DFT results

tetragonal BiFeO3; PBEsol+DMFT at 600 K; share of a single magnetic ion species in the poorer gap edge's states by dynamical mean field theory (DMFT): 0.00 %
La7Mo7O30 (space group R-3); PBEsol+DMFT at 600 K; share of a single magnetic ion species in the poorer gap edge's states by dynamical mean field theory (DMFT): 2 %